Q: What does r2SCAN give for Tc₂Sc in P6₃/mmc, No. 194?
A: The ρ is 7.94 g/cm3, the energy above the lowest-energy combination of other phases is 11 meV/atom and the D(E_F) is 0.90 per eV per atom.

Q: What does r2SCAN+rVV10 give for Ga₂InSe₄ in P-3m1, No. 164?
A: The magnetization M is 0.0 Bohr magnetons per atom.

Q: What does r2SCAN give for BePt₆RhTiSi in Cmmm, No. 65?
A: The formation energy per atom is -0.8 eV per atom.

Task: estimate the r2SCAN result for CdCuLa₆ in P-6, No. 174.
Answer: ρ 6.69 g/cm3, energy above the lowest-energy combination of other phases 39 meV/atom, atomization energy per atom 3.67 eV per atom and D(E_F) 0.97 per eV per atom